CaP2Zn2 (space group P-3m1) by DFT (r2SCAN) → bulk modulus 74 GPa
cristobalite-like germanium diselenide (space group I-42d) by r2SCAN+rVV10 → bulk modulus 23 GPa
N4SiTi6 (space group Cmcm) by DFT (r2SCAN) → bulk modulus 222 GPa
B2CaLaPt8 (space group P6/mmm) by DFT (r2SCAN) → bulk modulus 190 GPa